First-principles data

Calculations on Ga$_{2}$AlSb$_{3}$ (Imm2) (+1% uniaxial strain along [100]) with DFT-PBE yield a lowest optical-branch frequency at the BZ center (negative for an imaginary mode) of 52.01 cm^-1. Calculations on PtNi$_{2}$ (P$\bar{3}$m1) with DFT-PBE yield an a of 2.662 Å, a c-axis lattice parameter of 6.266 Å, a ρ of 13.49 g/cm^3 and an average nearest-neighbor distance of 2.523 Å.